Simulation summary

formula  system  functional  remark  result
gaseous MnCp(CO)2(CNMe)⁻  doublet, anion of: dicarbonyl(cyclopentadienyl)(methyl isocyanide)manganese  ωB97X-D3(BJ)  the ion is at best metastable  Hirshfeld-integrated spin density on each CO fragment -0.03; Hirshfeld spin population on the methyl isocyanide ligand 0.62
gaseous MnCp(CO)2(NH3)⁺  doublet, cation of: amminedicarbonyl(cyclopentadienyl)manganese  ωB97X-D3(BJ)  -  Hirshfeld-integrated spin density on each CO fragment 0.00; Hirshfeld spin population on the NH3 ligand 0.02